First-principles data

We ran r2SCAN on Cr substituting for V in CaV2O6 (C2/m) (1 in 6) and found that its total spin moment ms of the cell is 0.999 μB and its maximum atom-resolved spin moment is 0.998 μB.